Calculated properties

- methylated silica glass (SiCOH) with three Si atoms for every two methyl groups (simulation cell Si27C18O45H54), reaction Si-O + NH3 → Si-NH2 + H-O of one molecule with one Si-O bond, scission of a representative 1.63 Å bond, with 3 O and 1 C around the attacked silicon and 2 Si subtending 148° at the leaving oxygen: transition-state theory on r2SCAN+rVV10 (remark: not checked against measurements; the glass is a bond-switching model; rough, as the saddle's unstable mode wasn't resolved; no tunnelling or back reaction) log10 of the prefactor in s⁻¹ (including the zero-point term, 900 °C) 11.3
- Si40C44H60 model of a-SiC:H at 42 at% H, reaction Si-C + H2O → Si-OH + H-C of one molecule with one Si-C bond, at a representative 1.9 Å Si–C bond, with the attacked Si coordinated by 4 C, and the leaving C by 2 H and 2 Si at 106°, 108° and 109° to that bond: transition-state theory on r2SCAN+rVV10 (remark: not checked against measurements; the glass is a bond-switching model; no tunnelling or back reaction) log10 of the prefactor in s⁻¹ (including the zero-point term, 900 °C) 12.6
- a-SiCN:H with 39 at.% H (modeled as Si36N22C28H54), reaction Si-N + HCl → Si-Cl + H-N of one molecule with one Si-N bond, at one 1.77 Å bond picked for a low transition state, with the attacked Si bonded to 1 H, 1 N and 2 C, and the leaving N to 1 H and 2 Si at angles of 114° and 121° to the bond: transition-state theory on r2SCAN+rVV10 (remark: not checked against measurements; the glass is a bond-switching model; the highest of 2 saddles; a higher saddle may lie on the way; no tunnelling or back reaction) log10 of the prefactor in s⁻¹ (including the zero-point term, 900 °C) 11.2
- a-SiO2 with a low mass density, reaction Si-O + H2O → Si-OH + H-O of one molecule with one Si-O bond, attack at the Si of one SiO4 unit, 1.63 Å bond taken as typical, leaving O shared by 2 Si with a bridging angle of 127°: transition-state theory on r2SCAN+rVV10 (remark: not checked against measurements; the glass is a bond-switching model; no tunnelling or back reaction) log10 of the prefactor in s⁻¹ (including the zero-point term, 900 °C) 10.4